DFT results

Formula & Symmetry & System & Theory & Electron band mass [m_0] \\
\hline
ordered BiSe₁.₇₅S₀.₂₅ & Cm & under uniaxial strain of -2.4% in the [010] direction & rev-vdW-DF2 & 0.22 \\
ZrPt₂Se₆ & C2/m & +2.4% (001) biaxial strain, out-of-plane dimension fixed & HSE06+D3 & 0.63 \\